Calculated properties

Calculations on a neutral missing Ba atom (9-fold site) in Ba8IrO2 in P-1, No. 2 (supercell size: 33 atoms, reference: pure elements) with r²SCAN yield a defect formation energy of 1.80 eV.
Calculations on neutral antisite Si on the Ni sublattice in TaNiSi in Pnma, No. 62 (supercell size: 24 atoms, reference: pure elements) with r²SCAN-L (remark: doubtful: it includes the strain energy of another functional's geometry) yield a defect formation energy of 1.47 eV.
Calculations on a neutral missing Te atom (site 2 of 2) in BaSrTe2 in R3m, No. 160 (supercell size: 28 atoms, reference: pure elements) with SevenNet-l3i5 (machine-learned potential) yield a defect formation energy of 2.20 eV.
With GGA-PBEsol, we obtain for a neutral K vacancy in Cs3KS2 in P-4m2 (24-atom cell, from the pure elements) a defect formation energy of 2.41 eV.